Computed values

Sc3RhPd2Ga3 (#189)
functional: SevenNet-0 (machine-learned potential)
modulus of rigidity (Hill average): 25.18 GPa
VRH-averaged elastic modulus E: 70.36 GPa
C11: 159.8 GPa
C12: 112.2 GPa
C13: 100.5 GPa
C33: 113.1 GPa

Cu6Zn3Sn3S8Se4 (#8), cadmium atom occupying a zinc lattice site (Cd_Zn) (site 1 of 3), site fraction 1/6
functional: HSE06
ΔE_sub: 0.39 eV